{"compound": "a free-standing (100) film of 16 cation layers cut from tetragonal (P42/nmc) Hf0.5Zr0.5O2", "system": "indexed on a 3.6 × 3.6 × 5.2 Å cell, Hf and Zr in alternate planes, bare", "method": "r2SCAN+rVV10", "remark": "not checked against measurements", "⟨q_Bader⟩ of cations in cation layer 1 (surface layer = 1, average of both faces) [e]": 2.61, "⟨q_Bader⟩ of cations in cation layer 2 (surface layer = 1, average of both faces) [e]": 2.64, "⟨q_Bader⟩ of cations in cation layer 3 (surface layer = 1, average of both faces) [e]": 2.65, "⟨q_Bader⟩ of cations in cation layer 4 (surface layer = 1, average of both faces) [e]": 2.68, "⟨q_Bader⟩ of cations in cation layer 5 (surface layer = 1, average of both faces) [e]": 2.67, "⟨q_Bader⟩ of cations in cation layer 6 (surface layer = 1, average of both faces) [e]": 2.68}